Computed values

Formula & Symmetry & Case & Method & Remark & Result \\
\hline
rhombohedral In$_{2}$TeSe & R3m & two-dimensional crystal, 1-layer slab & PBE+D3 & doubtful: it includes the strain energy of another functional's geometry & formation energy per atom -0.4 eV per atom \\
rhombohedral GaAlO$_{3}$(0001) surface & R-3 & 8.8 Å thick & PBEsol & - & surface energy 1.1 J/m2 \\